{"formula": "Al5AuS8", "sg": "F-43m", "xc": "AM05", "isotropic shear modulus μ (Hill approximation) [GPa]": 35.54, "Young's modulus E in the Hill approximation [GPa]": 94.39, "elastic stiffness constant C11 [GPa]": 120.6, "elastic stiffness constant C12 [GPa]": 76.91, "elastic stiffness constant C44 [GPa]": 49.24}
{"formula": "Ti2WNbO8", "sg": "P2/m", "case": "+2% (010) biaxial strain, out-of-plane dimension fixed", "xc": "DFT-PBEsol", "mean density of states in a window of roughly ±0.4 eV centred on E_F [states/eV per atom]": 0.496, "strain energy E_s [meV atom⁻¹]": 13.34, "average in-plane stress (tensile positive) [GPa]": 10.01}
{"formula": "ordered InP0.5As0.5", "sg": "P-4m2", "case": "at p = 2 GPa", "xc": "DFT-PBE", "volume [A^3/atom]": 27.0}
{"formula": "BiAuLi2", "sg": "F-43m", "xc": "PET-MAD-S 1.6 (machine-learned potential)", "lowest Γ-point phonon frequency excluding acoustic modes (imaginary reported as negative) [cm^-1]": 76.46}